- a-InGaO (In:Ga = 1:1), O atom (bonded to 3 Ga; 3.08 Å from the defect) at interstitial H (charge -1; as H on metal; nearest metals In at 1.8 Å, In at 2.1 Å, In at 3.1 Å, Ga at 3.3 Å and Ga at 3.3 Å): LAK on r²SCAN geometries (remark: such values missed their lab check; a learned potential made the glass; usually not the lowest form at this charge; includes a lasting rearrangement of the glass) ¹⁷O quadrupolar coupling constant C_Q 4.99 MHz
- gallium arsenide (GaAs), Ga–Ga complex (Ga(As)–Ga(As)), charge +1, spin 1/2, about Cs symmetry, nucleus: Ga with 4 As at 2.44 to 2.45 Å, 5.72 Å from the atom with the most spin, mean of 2 alike: DD-PBE0 on HSE06 geometries (remark: the ground state is unsure; the isotropic part lacks core polarization) isotropic hf interaction constant a of ⁶⁹Ga 26.1 MHz, Ga-69 dipolar hyperfine constant A_dip (A∥ = A_iso + 2A_dip) 7.12 MHz
- magnesium oxide (MgO), substitutional N on the O site (N(O)), overall spin moment 1 μB when the defect charge is 0, 0 μB when it is -1: HISS (remark: from an extrapolated curve; such barriers missed their lab check, and real ones can be far lower) Marcus barrier for electron capture in charge state 0 1.91 eV, classical hole capture barrier at charge -1 from the configuration coordinate diagram 0.60 eV, Marcus hole-capture barrier, q = -1 0.56 eV
- otherwise H-saturated Si(110) surface, band of the Si-C stretch of CH3 bonded to Si (one mode per cell) at the reacting site after the step SiH3CH3(g) → SiH3* + CH3* (at two bonded surface atoms (bare Si and bare Si)), computational cell 1.3 nm² in area: DFT (PBEsol) (remark: the product may have lower forms) mean bond length ⟨r⟩ of the stretching bonds 1.890 Å
- bimolecular gas-phase exchange RuH3(O)F + SiH4 → RuH4(O) + SiH3F: transition-state theory with Eckart tunneling on ωB97M-V//ωB97X-D3(BJ) (remark: not checked against measurements; a species has a lower, rearranged form) log10 P_rxn (per collision, T = 100 °C, high-pressure limit) -7.1, log10 P_rxn (per collision, T = 200 °C, high-pressure limit) -6.4, log10 P_rxn (per collision, T = 300 °C, high-pressure limit) -6.0, log10 P_rxn (per collision, T = 400 °C, high-pressure limit) -5.7
- the reaction SiBr3N(CH3)2* → N(CH3)2* + SiBr3* on Si-terminated HfSi(210) (axes b < c < a): RPBE//rev-vdW-DF2 (remark: not checked against measurements) ΔrE for separately adsorbed species -1.30 eV
- HfSiO4 [I41/amd], P on Si's site next to P on Si's site, charge -1, spin 1/2, about C1 symmetry, nucleus: P with 3 O at 1.55 to 1.58 Å and 1 P at 2.23 Å, part of the defect, 2.23 Å from the atom with the most spin: hybrid DFT (HSE06) (remark: this charge is never the stable one) site spin magnetisation (Voronoi-cell integration) 0.069 electrons, s contribution to the site's PAW-sphere spin magnetisation 0.026 electrons, net p-electron spin within the atom's projector augmented-wave sphere 0.031 electrons, d-orbital spin population in the atom's PAW sphere 0.003 electrons
- N_ad on NiSi(010) (mixed Ni/Si termination), axes b < a < c, the most weakly bound atom of an adsorbed layer of 10.4 N atoms/nm² (6 per cell), with the others left on the surface, most stable site: rev-vdW-DF2 largest atomic displacement in the host lattice caused by all the cell's nitrogen atoms together 0.82 Å, host-lattice strain energy per cell due to all N atoms 3.78 eV
- monoclinic zirconia [P21/c], Cl–Al complex (Cl(O)–Al(Zr)), charge +1, spin 1/2, on the O site with 3 Zr at a mean 2.09 Å, about C1 symmetry, nucleus: Zr with 7 O at 2.01 to 2.41 Å, 2.17 Å from the atom with the most spin: DD-PBE0 on HSE06 geometries (remark: this charge is never the stable one) ⁹¹Zr quadrupole coupling constant CQ -31.6 MHz, site spin magnetisation (Voronoi-cell integration) -0.013 electrons
- GeTe [R3m], polar rhombohedral structure, in tension along [2-1-10], other stresses relaxed: DFT (r2SCAN) (remark: past the first instability in r2SCAN) ΔV/V0 at 20% tensile strain 10.8 %, ΔV/V0 at 22.5% tensile strain 11.8 %, ΔV/V0 at 25% tensile strain 13.1 %, ΔV/V0 at 27.5% tensile strain 13.4 %
- tetragonal SrTiO3(001) surface with SrO termination, bare to begin with, plus 0.8 adsorbed HCl per nm², periodic surface cell, 1.21 nm² in area: r²SCAN+rVV10 shift of the vacuum level from the unmodified surface, relative to the potential deep in the slab 1.10 eV
- amorphous In-Ga-Zn oxide (In:Ga:Zn = 1:2:1), O atom (neighbours Ga at 1.85 Å (which has 4 O), Ga at 1.86 Å (4 O), Zn at 2.03 Å (4 O); 3.43 Å from the defect) at an O vacancy (charge 0; the missing O was bonded to 1 In, 1 Ga and 1 Zn; nearest metals In at 1.3 Å, Ga at 1.7 Å, Zn at 3.2 Å, In at 3.4 Å and Zn at 3.5 Å), 1 eV broadening, energy scale calibrated to ZnO's measured peak: r²SCAN with a full core hole (remark: not checked against measurements; a learned potential made the glass; includes a lasting rearrangement of the glass) absolute height of the 1st of 2 peaks in the oxygen K-edge absorption spectrum 1.29 Mb, absolute height of the 2nd of 2 peaks in the oxygen K-edge absorption spectrum 0.90 Mb
- Ru(0001) surface with a monolayer of hydrogen adsorbed at fcc hollow sites, reacted Hf(OEt)4 (turned into C8H21HfO4 (with H from the slab, on Ru)), surface concentration Γ = 0.63 nm⁻²: r²SCAN on r²SCAN+rVV10 geometries (remark: other products may be lower) adsorbate-modified work function 4.25 eV
- gas-phase reaction MoH2Cp2 + Si(NH2)(OSiH3)3 → MoH2(NH2)Cp + Si(OSiH3)3(cyclo[CHCHCHCHCH]), second reactant: a molecular model of an amino group on oxide; surface modeled: silicon oxynitride: transition-state theory with Eckart tunneling on PBE0-D3(BJ)//ωB97X-D3(BJ) (remark: not checked against measurements; another of the model's groups binds in the highest saddle, which may lie too low; part of the path wasn't followed, so the barrier may be higher) decadic logarithm of the reaction rate constant in cm³ per molecule per second at 100 °C in the high-pressure limit -50.0, decadic logarithm of the reaction rate constant in cm³ per molecule per second at 200 °C in the high-pressure limit -43.3, decadic logarithm of the reaction rate constant in cm³ per molecule per second at 300 °C in the high-pressure limit -38.8, decadic logarithm of the reaction rate constant in cm³ per molecule per second at 400 °C in the high-pressure limit -35.7
- molybdenum (Mo) [Im-3m], Ni randomly substituted for Mo, N_defects/N_sites = 12.0/100, static ions, directional average: LDA + Kubo-Greenwood on PBEsol geometries residual resistivity ρ0 52.8 uOhm cm, ρ_res/c (c = defect concentration) 4.4 μΩ cm per % of sites
- added Y atom in a-TiO2, EF = (E_VBM + E_CBM)/2: r²SCAN+rVV10 on r²SCAN geometries (remark: not checked against measurements; a learned potential made the glass) ground-state charge state 3 e
- neutral Si–N bond hydrolysis in Si(CH3)2(NH2)–NHSiH3 (SiCN cluster model) in water, +3 explicit H2O, pure H2O, associative: LC-ωPBE-D3(BJ)/SMD//B3LYP-D4 (remark: this method missed its lab check; rough, as its top isn't a saddle; ωB97M-V's Si-N barriers are far below those from measured etch rates) maximum Gibbs energy rise from the reactants or any minimum to a later transition state at 25 °C 81.7 kJ/mol, log10 of the pseudo-first-order Eyring rate constant per bond in s⁻¹ at 25 °C in pure water -1.5
- wurtzite-phase Al0.67Sc0.33N (0001) layer between two grounded Ru (0001) contacts, 8 cation planes thick, ordered alloy with zigzag chains of the rarer cation, hcp Ru strained to fit the film, abrupt single-domain model, with 1/3 N added for each outermost cation at its top interface, polarized toward the top interface, planes counted from the interface that the polarization points away from: r²SCAN+rVV10 (remark: not checked against measurements) DOS at the Fermi level in cation layer 7 0.0045 per eV per cation, DOS at the Fermi level in cation layer 8 0.034 per eV per cation
- the gas-phase dissociative ionization e⁻ + As(iPr)3 → As(iPr)2 + iPr⁺ + 2 e⁻: B2GP-PLYP-D3(BJ)//ωB97X-D3(BJ) (remark: not checked against measurements) thermodynamic energy threshold E_thr at 0 K 9.74 eV
- corundum (alumina), substitutional Tc on the Al site (Tc(Al)), charge +3, spin 1/2, about C1 symmetry, nucleus: Al with 6 O at 1.84 to 1.95 Å, 3.35 Å from the atom with the most spin: PBEsol on HSE06 geometries site spin magnetisation (Voronoi-cell integration) 0.005 electrons
- [Ba(NO3)(H2O)8]⁺ in aqueous solution, capped square antiprismatic, singlet, ligand bound by 1 O; ligand, in any protonation state: nitrate: ωB97M-V/SMD//B3LYP-D4 with no outer waters Wiberg bond index (WBI) for Ba–O(ligand) 0.05, barium–water Wiberg bond order (WBO) 0.04
- reaction N2H4* → 2 NH2* on Rh(111) precovered with 2.5 Me-amd per nm², 1.57 nm² cell, Me-amd: N,N'-dimethylacetamidinate: harmonic transition-state theory on RPBE//rev-vdW-DF2 (remark: any barrier to entering the layer is left out) log10 γ (reaction probability per gas-phase collision with the surface, no blocking by the layer, 300 °C) -9.9
- a-GaZnO (Ga:Zn = 5:1), O atom (bonded to 2 Ga and 1 Zn; 2.10 Å from the defect) at an O vacancy holding two H (charge +2; as one H on metal and a hydroxyl; the missing O was bonded to 2 Ga and 1 Zn; nearest metals Ga at 1.8 Å, Ga at 2.1 Å, Zn at 2.5 Å, Ga at 2.9 Å and Ga at 3.1 Å): LAK on r²SCAN geometries (remark: such values missed their lab check; a learned potential made the glass) ¹⁷O quadrupolar coupling constant C_Q -4.48 MHz
- gas-phase ligand exchange Ti(N(CH3)2)2Cl2 + BH3 → TiH(N(CH3)2)Cl2 + BH2N(CH3)2: PW6B95-D3(BJ)//ωB97X-D3(BJ) (remark: not checked against measurements) 298 K reaction enthalpy -42.7 kJ/mol
- the reaction IrH(PF3)4* → Ir(PF3)4* + H* on Ir(111) precovered with 5.0 O per nm², 1.61 nm² cell: rev-vdW-DF2 (remark: this method missed its lab check on clean surfaces' barriers; a pose with a barely broken bond is lower; an adsorbed state may be short-lived; the saddle is mainly another motion than the bond's breaking) reverse barrier height, Eb,rev, from products at infinite separation on the surface 0.37 eV
- hexagonal lanthanum oxide [P-3m1], Si–N complex (Si(La)–N(O)), charge -1, spin 1/2, on the O site with 4 La at a mean 2.39 Å, about C1 symmetry, nucleus: La with 7 O at 2.33 to 2.85 Å, 3.76 Å from the atom with the most spin: hybrid DFT (HSE06) (remark: this charge is never the stable one; the cell is far too small for this state) site spin magnetisation (Voronoi-cell integration) 0.118 electrons, s contribution to the site's PAW-sphere spin magnetisation 0.002 electrons, net p-electron spin within the atom's projector augmented-wave sphere 0.004 electrons, d-orbital spin population in the atom's PAW sphere 0.050 electrons, f component of the site's PAW-sphere spin magnetisation 0.008 electrons
- shorted FeCAP made of (001)-oriented Pca21 Hf0.5Zr0.5O2 and Mo(110) electrodes, 8 cation planes thick, ordered alloy, bcc Mo strained to fit the film, abrupt single-domain model, polarization counted from cubic fluorite, with V in place of all the outermost cations and 1/2 O added for each outermost cation at its top interface, polarized toward the top interface: HSE06 band edges on the r²SCAN+rVV10 line-up (remark: this method missed its lab check; sensitive to spin) conduction-band offset from the electrode Fermi level (P away from the interface) 2.10 eV, EC − EF at the interface that the polarisation points towards 2.73 eV, hole SBH at the interface on the tail side of the polarization vector 3.68 eV, hole Schottky barrier height with polarization pointing toward the interface 3.05 eV
- a-InGaZnO (In:Ga:Zn = 1:4:1), Ga atom (bonded to 5 O; 3.82 Å from the defect) at an O vacancy holding one H (charge -1; as H on metal; the missing O was bonded to 1 In, 1 Ga and 1 Zn; nearest metals Ga at 1.5 Å, In at 1.8 Å, Zn at 2.3 Å, In at 3.4 Å and Ga at 3.6 Å): DFT (r2SCAN) (remark: not checked against measurements; a learned potential made the glass; metals trap two of the electrons, and in HSE06 such forms are almost never as stable as charge +1; without the cell's charged background, about 0.2 eV higher per unit of positive charge; with the core hole its sign may differ) initial-state Ga 1s binding energy relative to the average for gallium in the defect-free film 0.15 eV, initial-state contribution to the Ga 1s binding energy shift, referenced to the same atom with no defect present -0.30 eV
- monoclinic hafnium oxide [P21/c], Sc–F complex (Sc(Hf)–F(O)), charge -1, spin 1/2, on the O site with 3 Hf at a mean 2.08 Å, about C1 symmetry, nucleus: Hf with 7 O at 2.04 to 2.26 Å, 5.67 Å from the atom with the most spin: hybrid DFT (HSE06) (remark: hardly checked against measurements for such a metal; the orbital term is left out, and may be large; the isotropic part lacks core polarization) smallest-magnitude principal value of the ¹⁷⁷Hf hyperfine tensor 17.0 MHz, intermediate-magnitude principal value of the ¹⁷⁷Hf hyperfine tensor 18.0 MHz, ¹⁷⁷Hf principal hyperfine coupling constant (largest in magnitude) 18.5 MHz
- gaseous NiH2: r²SCAN-D4//ωB97X-D3(BJ) (remark: a ground state's spin is unsure) relative energy of the singlet (triplet taken as zero) -6.2 kJ/mol
- a-Ta2O5 (4.7 OH/nm²), Al atom (in CH3AlCl; bonded to C and Cl, and to 3 O of the surface) of the adsorbed product of the step O-H* + AlMe2Cl → O-AlMeCl* + CH4, surface concentration Γ = 0.79 nm⁻²: HSE06 ΔSCF on r²SCAN+rVV10 geometries (remark: not checked against measurements; one small patch, and a learned potential made the glass; the surface is metastable, as it has a lower form; the product may have lower forms) Al 2p3/2 core-level shift with respect to Al bound to 2 C and Cl in gaseous dimethylaluminum chloride -1.95 eV
- bare β-Si3N4 (0001) surface, surface N atom (bonded to 2 Si, and to Ta of the adsorbate; level with the adsorbate-free surface's top heavy atom) beside intact adsorbed Ta(NMe2)5, surface concentration Γ = 0.67 nm⁻²: PBEsol ΔSCF on r²SCAN+rVV10 geometries (remark: its lab check passed, but had no case like this; the surface is metastable, as it has a lower form; at best metastable, as a reacted form is lower) BE(N 1s) relative to E_vac of the surface prior to adsorption (single-line experimental calibration) 402.77 eV, binding energy offset of the nitrogen 1s photoemission peak from the substrate's own peak -0.05 eV